Within r2SCAN with HSE06 band edges, interstitial silver in magnesium zinc selenide (MgZn7Se8) [F-43m] (ordered alloy) (remark: a lower state may be missing) is found to have a highest stable charge of 1 e and a lowest stable charge of 0.00 e. Within DD-RSH-CAM, gadolinium incorporated on the aluminum sublattice in rhombohedral LaAlO3 [R-3c] (remark: a charge may not be stable; a further charge may be stable) is found to have a highest stable charge of 1 e. Lithium incorporated on the aluminum sublattice in Al4Sb3As [P-43m] (ordered alloy) was studied in DD-RSH-CAM (remark: a further charge may be stable), where its highest stable charge equals 0.00 e and its lowest stable charge equals -2 e. Br on Te's site in zinc-blende CdTe [F-43m] was studied in r2SCAN+rVV10 with HSE06 band edges (remark: this method missed its lab check), where its highest stable charge equals 1 e and its lowest stable charge equals 0.00 e. Lithium incorporated on the titanium sublattice in macedonite (PbTiO3) was studied in DD-RSH-CAM (remark: a further charge may be stable), where its highest stable charge equals 0.00 e and its lowest stable charge equals -3 e. Te on Se's site in cristobalite-like GeSe2 [I-42d] was studied in r2SCAN+rVV10 with HSE06 band edges, where its highest stable charge equals 1 e and its lowest stable charge equals -2 e. Within r2SCAN with HSE06 band edges, Si on Ga's site in Ga3AlP4 [P-43m] (an ordered alloy) (remark: this method missed its lab check) is found to have a highest stable charge of 1 e and a lowest stable charge of 0.00 e. Within r2SCAN with HSE06 band edges, interstitial lithium in gallium phosphide (GaP) (remark: a lower state may be missing) is found to have a highest stable charge of 1 e and a lowest stable charge of 0.00 e. Niobium incorporated on the zirconium sublattice in zircon (ZrSiO4) was studied in HSE06 (remark: this method missed its lab check), where its highest stable charge equals 1 e. Within r2SCAN with HSE06 band edges, interstitial nickel in zinc-blende ZnS [F-43m] (remark: a lower state may be missing; a further charge may be stable) is found to have a highest stable charge of 2 e and a lowest stable charge of 0.00 e. Interstitial manganese in tetragonal perovskite BaTiO3 was studied in r2SCAN with HSE06 band edges (remark: the perfect host is probably unstable at 0 K; a lower state may be missing; a further charge may be stable), where its highest stable charge equals 3 e and its lowest stable charge equals 1 e. Cobalt incorporated on the yttrium sublattice in YAG (Y3Al5O12) was studied in HSE06 (remark: the carriers may be the host's own; a charge may not be stable; this method missed its lab check), where its highest stable charge equals 2 e. Within r2SCAN+rVV10 with HSE06 band edges, silver incorporated on the hafnium sublattice in 1T-HfS2 is found to have a highest stable charge of 1 e. Chromium incorporated on the lead sublattice in lead zirconium titanium oxide (Pb2ZrTiO6) [R3m] (substitutional site 3a, coordination number 9 with O ligands, mean bond length at the site 2.77 Å) was studied in r2SCAN with HSE06 band edges (remark: a lower state may be missing; a further charge may be stable; this method missed its lab check), where its highest stable charge equals 4 e and its lowest stable charge equals -1 e. Lead incorporated on the indium sublattice in indium aluminum phosphide (InAlP2) [P-4m2] was studied in DD-RSH-CAM (remark: this method missed its lab check), where its highest stable charge equals 1 e and its lowest stable charge equals -1 e. Within r2SCAN with HSE06 band edges, hydrogen incorporated on the arsenic sublattice in Al8SbAs7 [F-43m] (site 24g of an ordered alloy, 4 Al neighbours, ⟨d⟩ = 2.47 Å) is found to have a highest stable charge of 2 e.